cubic GaAs (gallium arsenide) in F-43m, Si_As at the Ga core of the vacancy-type Frank partial, (111) stacking fault bounded by a 1/3⟨111⟩ partial running along ⟨110⟩, minimum-energy core found, linear defect density 1 per 16.0 Å by r2SCAN meta-GGA → distance between Si and its closest neighboring atom at the core, charge -1 2.43 Å, q_Löwdin(Si) at the dislocation core, defect charge q = -1 -0.06 e, lowest-energy site to core center distance (q = -1) 5.4 Å, excess Voronoi volume, in the undecorated dislocation core, of the lowest-energy site for defect charge -1 14.7 %
cubic InP (indium phosphide) in F-43m, In-site Si at a perfect (undissociated) screw dislocation, Burgers vector 1/2⟨110⟩, line along ⟨110⟩, core structure: glide set, reconstructed with a double period, one defect per 16.7 Å of line by r2SCAN meta-GGA → distance between Si and its closest neighboring atom at the core, charge +1 2.28 Å, q_Löwdin(Si) at the dislocation core, defect charge q = +1 0.48 e, lowest-energy site to core center distance (q = +1) 4.9 Å, excess Voronoi volume, in the undecorated dislocation core, of the lowest-energy site for defect charge +1 -2.7 %
cubic GaSb (gallium antimonide) in F-43m, Si_Sb at the Sb core of the 30° Shockley partial dislocation, Burgers vector 1/6⟨112⟩, line along ⟨110⟩, glide plane (111), core structure: glide set, with its core atoms paired along the line, one defect per 17.3 Å of line by r2SCAN meta-GGA → shortest interatomic distance from Si in the bulk crystal (charge state -1) 2.42 Å, net charge on the silicon atom from Löwdin population analysis, for the bulk defect with total charge -1 -0.01 e